Simulation summary

With r²SCAN, we obtain for Cu1 Fe1 Ga2 Pt4 (space group #123) a Bader volume averaged over Fe sites of 9.7 Å^3, a Bader volume averaged over Pt sites of 18.2 Å^3, a Bader volume averaged over Cu sites of 10.3 Å^3 and a Bader volume averaged over Ga sites of 10.5 Å^3.